Simulation summary

formula, space group, system, theory, remark, result
B3As2Sb, No. 44, -1.2% isotropic strain within the (010) plane, DFT-r2SCAN, -, minimum optical phonon frequency ω_min at the Γ point (imaginary modes negative) 147.9 cm^-1; average lattice thermal conductivity at 300 K 302.7 W/mK; lattice thermal conductivity (κxx + κyy + κzz)/3 at 300 K with one isotope per element 375.4 W/mK
ZrSnTe4, No. 82, -, DFT-PBEsol, -, minimum optical phonon frequency ω_min at the Γ point (imaginary modes negative) 24.43 cm^-1
NaInBr4, No. 82, -, DFT-r2SCAN, -, minimum optical phonon frequency ω_min at the Γ point (imaginary modes negative) 31.24 cm^-1; mean clamped-ion dielectric constant 2.652; directionally averaged long-wavelength refractive index 1.628; optical anisotropy Δn (ne − no) -0.024
RhIr7, No. 225, -, DFT-PBEsol, -, minimum optical phonon frequency ω_min at the Γ point (imaginary modes negative) 112.9 cm^-1
cinnabar (HgS), P3221, -, HSE06+D3, -, minimum optical phonon frequency ω_min at the Γ point (imaginary modes negative) 32.66 cm^-1
V2Co3Ni, No. 65, -, DFT-r2SCAN, -, minimum optical phonon frequency ω_min at the Γ point (imaginary modes negative) 144.0 cm^-1
GeSi6C, No. 156, -, DFT-PBEsol, -, minimum optical phonon frequency ω_min at the Γ point (imaginary modes negative) 62.66 cm^-1
CuAsTe, No. 62, -, DFT-r2SCAN, "metallic, and in good metals electrons carry most of the heat; the lattice part leaves out scattering by electrons, so may be too high", minimum optical phonon frequency ω_min at the Γ point (imaginary modes negative) 36.52 cm^-1; average lattice thermal conductivity at 300 K 6.914 W/mK; lattice thermal conductivity (κxx + κyy + κzz)/3 at 300 K with one isotope per element 7.022 W/mK
Ag2Al, I4/mmm, -, DFT-PBEsol, -, minimum optical phonon frequency ω_min at the Γ point (imaginary modes negative) 128.1 cm^-1
ordered K3AuI0.5Br1.5, No. 5, -, DFT-PBEsol, -, minimum optical phonon frequency ω_min at the Γ point (imaginary modes negative) 31.44 cm^-1; mean clamped-ion dielectric constant 3.107; directionally averaged long-wavelength refractive index 1.763
LaSc2AlN4, Pmmm, on the lattice of YSc2AlN4, DFT-HSE06, -, minimum optical phonon frequency ω_min at the Γ point (imaginary modes negative) -492.0 cm^-1
HgZn4Te4S, I-4, -, DFT-HSE06, -, minimum optical phonon frequency ω_min at the Γ point (imaginary modes negative) 46.35 cm^-1